Computed values

Crystal  Space group  Functional  Energy of formation [eV/atom]  measured
δ-Er2S3  P21/m, #11  vdW-DF2  -2.3  -
rhombohedral AlPrO3  -  PBE+D3  -3.3  -
RhLa  Cmcm, #63  PET-MAD (a learned potential that was trained on r2SCAN), at its own relaxed structure and not DFT's  -0.8  formation enthalpy -113 kJ/mol (298 K, high temperature calorimetry)
Ga2Na2GeS6  Fdd2, #43  rev-vdW-DF2  -0.8  -